First-principles data

Crystal, Case, Functional, Remark, log10 uptake rate on Ru(0001) minus log10 uptake rate on HfO2 at 150 °C, log10 uptake rate on Ru(0001) minus log10 uptake rate on HfO2 at 250 °C
bare Ru(0001) vs. a-HfO2 (6.7 OH/nm²), "initial uptake of (cyclopentadienyl)tris(dimethylamido)hafnium after the inhibitor acetylacetone (enol) (100 Pa; a full layer wherever it stays), precursor partial pressure 10 Pa", transition-state theory on rev-vdW-DF2//r²SCAN+rVV10 (no better than guessing on published processes), "this method missed its lab check on sticking probabilities; first steps on ideal surfaces, not a film's selectivity; one patch of a glass that a learned potential made; this approach missed its lab check on selectivity; uptake on HfO2 is rough", 21.6, 17.5